Simulation summary

S-decorated O vacancy near the interface of amorphous SiO2 on amorphous InGaZnO4 (interface model 2), in the amorphous InGaZnO4, 2.3 Å away from interface 1; r2SCAN (remark: one site in one model; the defect moves or rebonds away from this site; an unsure charge correction; a lower structure may be missing; not checked against measurements); passivation reaction energy (negative if exothermic) exchanging atoms with orthorhombic S8 (Fermi level at mid-gap of amorphous InGaZnO4): 1.28 eV; E_pass for H2S passivation with H2 evolution, negative if exothermic, EF = midgap of amorphous InGaZnO4: 1.56 eV
S-decorated Si dangling bond with one back bond each to Ge, O and Si near the interface of the HfO2/SiO2 stack with Si0.75Ge0.25(001) coherently strained to Si, distance into Si0.75Ge0.25 from interface 1: 0.6 Å (upper (001) face of Si0.75Ge0.25, SiO2 overlayer); r2SCAN (remark: one site in one model; the site was built around H, so may be tight; a lower structure may be missing; not checked against measurements); passivation reaction energy (negative if exothermic) exchanging atoms with orthorhombic S8 (Fermi level at mid-gap of Si0.75Ge0.25): -1.02 eV; passivation reaction energy (negative if exothermic) from H2S, releasing H2 (Fermi level at mid-gap of Si0.75Ge0.25): -0.74 eV
O-deficient site (V_O) with added S close to the a-Al2O3/a-InGaZnO4 interface, in the amorphous Al2O3, 5.1 Å away from interface 1; r2SCAN (remark: one site in one model; a nearby site is lower; a lower state of another sort isn't counted; a lower structure may be missing; not checked against measurements); passivation reaction energy (negative if exothermic) exchanging atoms with orthorhombic S8 (Fermi level at mid-gap of amorphous InGaZnO4): 0.89 eV; E_pass for H2S passivation with H2 evolution, negative if exothermic, EF = midgap of amorphous InGaZnO4: 1.17 eV
SiO2/Si(001) interface, Si dangling bond (backed by three Si, a model of the Pb1 centre) with added S near the interface, at a depth of 0.7 Å in the Si from interface 2; HSE06 (remark: one site in one model; the site was built around H, so may be tight; a lower structure may be missing; the passivant also bonds to other atoms; not checked against measurements); passivation reaction energy (negative if exothermic) exchanging atoms with orthorhombic S8 (Fermi level at mid-gap of Si): -0.40 eV; passivation reaction energy (negative if exothermic) from H2S, releasing H2 (Fermi level at mid-gap of Si): 0.03 eV